{"formula": "MnGa4Al", "sg": "I4/mcm", "xc": "DFT-r2SCAN", "fractional change in magnetic moment per fractional change in volume": 1.50, "bulk modulus of elasticity [GPa]": 71.1}
{"formula": "TiCu4In", "sg": "F-43m", "xc": "DFT-r2SCAN", "fractional change in magnetic moment per fractional change in volume": 2.14, "bulk modulus of elasticity [GPa]": 136}
{"formula": "Ba2ZnAl2", "sg": "Immm", "xc": "DFT-r2SCAN", "fractional change in magnetic moment per fractional change in volume": -0.60, "bulk modulus of elasticity [GPa]": 27.3}
{"formula": "Gd6Zn23", "sg": "Fm-3m", "xc": "DFT-r2SCAN", "fractional change in magnetic moment per fractional change in volume": 0.03, "bulk modulus of elasticity [GPa]": 80.8}
{"formula": "CaInF6", "sg": "Fm-3m", "xc": "DFT-r2SCAN", "fractional change in magnetic moment per fractional change in volume": 0.03, "bulk modulus of elasticity [GPa]": 54.8}
{"formula": "ScTi2ZnN", "sg": "P4/mmm", "xc": "DFT-r2SCAN", "fractional change in magnetic moment per fractional change in volume": 4.67, "bulk modulus of elasticity [GPa]": 146}
{"formula": "LaYMn2Si4", "sg": "Pm", "xc": "DFT-r2SCAN", "fractional change in magnetic moment per fractional change in volume": 1.18, "bulk modulus of elasticity [GPa]": 90.3}
{"formula": "Mg5ZrAg4", "sg": "P4/mmm", "xc": "DFT-r2SCAN", "fractional change in magnetic moment per fractional change in volume": 1.17, "bulk modulus of elasticity [GPa]": 70.0}
{"formula": "Hf5Mn4Rh", "sg": "P4/mmm", "xc": "DFT-r2SCAN", "fractional change in magnetic moment per fractional change in volume": 1.61, "bulk modulus of elasticity [GPa]": 128}
{"formula": "Mn3P", "sg": "I-4", "xc": "DFT-r2SCAN", "fractional change in magnetic moment per fractional change in volume": 1.12, "bulk modulus of elasticity [GPa]": 74.1}
{"formula": "Y2CuGe2", "sg": "C2/m", "xc": "DFT-r2SCAN", "fractional change in magnetic moment per fractional change in volume": -0.30, "bulk modulus of elasticity [GPa]": 91.3}
{"formula": "YIr2Al3", "sg": "P6/mmm", "xc": "DFT-r2SCAN", "fractional change in magnetic moment per fractional change in volume": 1.58, "bulk modulus of elasticity [GPa]": 152}